* NbSe3 (P2_1/m, #11): optB86b-vdW formation energy -0.68 eV per atom